Computed values

Zr$_2$As$_3$PS$_{12}$ (Pm, No. 6)
functional: r²SCAN+D3(BJ)
lowest zone-center optical phonon frequency (negative if imaginary): 50.43 cm-1
average high-frequency dielectric constant: 6.277
zero-frequency electronic refractive index (directional average): 2.505